Calculated properties

Formula, System, Method, Remark, Result
a-SiCN:H with 39 at.% H (modeled as Si36N22C28H54), "reaction Si-C + HCl → Si-Cl + H-C of one molecule with one Si-C bond, at one 1.89 Å bond picked for a low transition state and for a low product, with the attacked Si bonded to 1 H, 1 N and 2 C, and the leaving C to 1 H and 3 Si at angles of 90°, 110° and 146° to the bond", transition-state theory on r²SCAN+rVV10, not checked against measurements; the glass is a bond-switching model; the highest of 2 saddles; no tunnelling or back reaction, "log10 of the pre-exponential factor in s⁻¹ at 900 °C, including the zero-point contribution 11.8"
amorphous Si40O40N18C10H14 cell representing SiOCN with 11 at.% H, "reaction Si-O + HF → Si-F + H-O of one molecule with one Si-O bond, local geometry of one site selected for a low transition state: Si–O 1.63 Å, Si–O–Si 144°, 4 O nearest neighbours at the attacked Si, 2 Si at the leaving O", transition-state theory on r²SCAN+rVV10, not checked against measurements; the glass is a bond-switching model; no tunnelling or back reaction, "log10 of the pre-exponential factor in s⁻¹ at 25 °C, including the zero-point contribution 13.1; log10 rate coefficient (s⁻¹, molecule already at the bond, 400 °C) 6.4; log10 of the number of reactions per bond per second at 400 °C when equilibrated with the gas at 1 bar 4.1; log10 of the pre-exponential factor in s⁻¹ at 400 °C, including the zero-point contribution 12.3; log10 rate coefficient (s⁻¹, molecule already at the bond, 900 °C) 8.7; log10 of the number of reactions per bond per second at 900 °C when equilibrated with the gas at 1 bar 4.7"
organosilicate glass (SiCOH) with two methyl groups to three Si (modelled as Si27C18O45H54), "reaction Si-O + H2O → Si-OH + H-O of one molecule with one Si-O bond, at one 1.64 Å bond picked for a low product, with the attacked Si bonded to 3 O and 1 C, and the leaving O to 2 Si at an angle of 140° to the bond", transition-state theory on r²SCAN+rVV10, not checked against measurements; the glass is a bond-switching model; no tunnelling or back reaction, "log10 of the pre-exponential factor in s⁻¹ at 900 °C, including the zero-point contribution 11.7"
amorphous organosilicate dielectric (SiCOH) with a CH2 bridge fraction of 0.25 (model composition Si32C16O48H32), "reaction Si-O + H2O → Si-OH + H-O of one molecule with one Si-O bond, for one 1.62 Å Si–O bond selected for low product energy, attacked Si coordinated by 4 O, leaving O by 2 Si, Si–O–Si angle 162°", transition-state theory on r²SCAN+rVV10, not checked against measurements; the glass is a bond-switching model; no tunnelling or back reaction, "log10 of the pre-exponential factor in s⁻¹ at 900 °C, including the zero-point contribution 12.1"
amorphous-phase SiO2, "reaction Si-O + H2S → Si-SH + H-O of one molecule with one Si-O bond, one representative site, d(Si–O) = 1.61 Å, ∠Si–O–Si = 158°, attacked Si bound to 4 O, leaving O to 2 Si", transition-state theory on r²SCAN+rVV10, not checked against measurements; a learned potential made the glass; no tunnelling or back reaction, "log10 of the pre-exponential factor in s⁻¹ at 25 °C, including the zero-point contribution 11.6; log10 rate coefficient (s⁻¹, molecule already at the bond, 400 °C) -6.7; log10 of the number of reactions per bond per second at 400 °C when equilibrated with the gas at 1 bar -11.4; log10 of the pre-exponential factor in s⁻¹ at 400 °C, including the zero-point contribution 11.5; log10 rate coefficient (s⁻¹, molecule already at the bond, 900 °C) 1.0; log10 of the number of reactions per bond per second at 900 °C when equilibrated with the gas at 1 bar -4.4"
a-SiO_x with x = 1.5 (simulation cell: Si44O66), "reaction Si-Si + NH3 → Si-NH2 + H-Si of one molecule with one Si-Si bond, at one 2.36 Å bond picked for a low product, with the attacked Si bonded to 2 O and 2 Si, and the leaving Si to 2 O and 2 Si at angles of 97°, 115° and 117° to the bond", transition-state theory on r²SCAN+rVV10, not checked against measurements; the glass is a bond-switching model; other bonds change too; no tunnelling or back reaction, "log10 of the pre-exponential factor in s⁻¹ at 900 °C, including the zero-point contribution 13.1"
phosphosilicate glass with one P to eight Si (modelled as Si32P4O74), "reaction Si-O + HCl → Si-Cl + H-O of one molecule with one Si-O bond, at one 1.62 Å bond picked as typical, with the attacked Si bonded to 4 O, and the leaving O to 2 Si at an angle of 141° to the bond", transition-state theory on r²SCAN+rVV10, "not checked against measurements; the glass is a bond-switching model; other bonds change too; the highest of 2 saddles; rough, as the saddle's unstable mode wasn't resolved; no tunnelling or back reaction", "log10 of the pre-exponential factor in s⁻¹ at 25 °C, including the zero-point contribution 12.4; log10 rate coefficient (s⁻¹, molecule already at the bond, 400 °C) 1.7; log10 of the number of reactions per bond per second at 400 °C when equilibrated with the gas at 1 bar -7.1; log10 of the pre-exponential factor in s⁻¹ at 400 °C, including the zero-point contribution 12.6; log10 rate coefficient (s⁻¹, molecule already at the bond, 900 °C) 6.4; log10 of the number of reactions per bond per second at 900 °C when equilibrated with the gas at 1 bar -1.9"
amorphous-phase Si2N2O, "reaction Si-N + HF → Si-F + H-N of one molecule with one Si-N bond, for one 1.75 Å Si–N bond chosen for its low-energy transition state, attacked Si coordinated by 4 N, leaving N by 3 Si, Si–N–Si angles 115° and 154° to that bond", transition-state theory on r²SCAN+rVV10, not checked against measurements; a learned potential made the glass; the attacked bond doesn't fully break; no tunnelling or back reaction, "log10 of the pre-exponential factor in s⁻¹ at 25 °C, including the zero-point contribution 12.8; log10 rate coefficient (s⁻¹, molecule already at the bond, 400 °C) 9.6; log10 of the number of reactions per bond per second at 400 °C when equilibrated with the gas at 1 bar 5.5; log10 of the pre-exponential factor in s⁻¹ at 400 °C, including the zero-point contribution 12.5; log10 rate coefficient (s⁻¹, molecule already at the bond, 900 °C) 10.7; log10 of the number of reactions per bond per second at 900 °C when equilibrated with the gas at 1 bar 5.5"
amorphous SiC:H dielectric whose H atomic fraction is 42% (represented by Si40C44H60), "reaction Si-CH3 + HF → Si-F + CH4 of one molecule with one Si-CH3 bond, at one 1.85 Å bond chosen for a low-lying TS, where the attacked Si has 4 C neighbors and the leaving C has 3 H and 1 Si, at 105°, 111° and 116° to the bond", transition-state theory on r²SCAN+rVV10, not checked against measurements; the glass is a bond-switching model; no tunnelling or back reaction, "log10 of the pre-exponential factor in s⁻¹ at 25 °C, including the zero-point contribution 13.3; log10 rate coefficient (s⁻¹, molecule already at the bond, 400 °C) 0.5; log10 of the number of reactions per bond per second at 400 °C when equilibrated with the gas at 1 bar -2.3; log10 of the pre-exponential factor in s⁻¹ at 400 °C, including the zero-point contribution 12.5; log10 rate coefficient (s⁻¹, molecule already at the bond, 900 °C) 5.4; log10 of the number of reactions per bond per second at 900 °C when equilibrated with the gas at 1 bar 1.2"
hydrogenated amorphous silicon nitride (SiN:H) with 20% H (modelled as Si44N62H26), "reaction Si-H + H2S → Si-SH + H2 of one molecule with one Si-H bond, at one 1.48 Å bond picked as typical, with the attacked Si bonded to 1 H and 3 N, and the leaving H to 1 Si", transition-state theory on r²SCAN+rVV10, not checked against measurements; the glass is a bond-switching model; no tunnelling or back reaction, "log10 of the pre-exponential factor in s⁻¹ at 900 °C, including the zero-point contribution 13.3"
"amorphous SiO2 (OH/Si = 1/6, modeled as Si36O75H6)", "reaction Si-O + H2 → Si-H + H-O of one molecule with one Si-O bond, for one 1.63 Å Si–O bond selected for low product energy, attacked Si coordinated by 4 O, leaving O by 2 Si, Si–O–Si angle 125°", transition-state theory on r²SCAN+rVV10, not checked against measurements; the glass is a bond-switching model; no tunnelling or back reaction, "log10 of the pre-exponential factor in s⁻¹ at 900 °C, including the zero-point contribution 12.0"
B- and P-doped silica glass with B:P:Si = 3:2:14 (simulated as Si28B6P4O75), "reaction B-O + NH3 → B-NH2 + H-O of one molecule with one B-O bond, one site chosen for a low-lying TS, bond length 1.38 Å, attacked B neighbors: 3 O, leaving O neighbors: 1 B + 1 P, B–O–P angle: 140°", transition-state theory on r²SCAN+rVV10, not checked against measurements; the glass is a bond-switching model; other bonds change too; no tunnelling or back reaction, "log10 of the pre-exponential factor in s⁻¹ at 900 °C, including the zero-point contribution 13.0"
amorphous-phase Hf2Si2O5N2, "reaction Si-N + NH3 → Si-NH2 + H-N of one molecule with one Si-N bond, one 1.78 Å Si-N bond singled out for a low TS, attacked Si center bearing 2 O and 2 N, outgoing N attached to 1 Si and 3 Hf with its other bonds 98°, 112° and 136° from the one that breaks", transition-state theory on r²SCAN+rVV10, "not checked against measurements; a learned potential made the glass; other bonds change too; the highest of 2 saddles; includes the molecule's move from another atom, where it may react more easily; rough, as the saddle's unstable mode wasn't resolved; a higher saddle may lie on the way; no tunnelling or back reaction", "log10 of the pre-exponential factor in s⁻¹ at 25 °C, including the zero-point contribution 13.1; log10 of the pre-exponential factor in s⁻¹ at 400 °C, including the zero-point contribution 12.9; log10 of the pre-exponential factor in s⁻¹ at 900 °C, including the zero-point contribution 12.9"
Si30C10O55H30 model of organosilicate glass (SiCOH) with a methyl-to-silicon ratio of 1:3, "reaction Si-CH3 + HF → Si-F + CH4 of one molecule with one Si-CH3 bond, one site picked for a low-lying TS, d(Si–C) = 1.83 Å, attacked Si bound to 3 O + 1 C, leaving C to 3 H + 1 Si, ∠Si–C–X = 109°, 111°, 113°", transition-state theory on r²SCAN+rVV10, not checked against measurements; the glass is a bond-switching model; no tunnelling or back reaction, "log10 of the pre-exponential factor in s⁻¹ at 900 °C, including the zero-point contribution 12.6"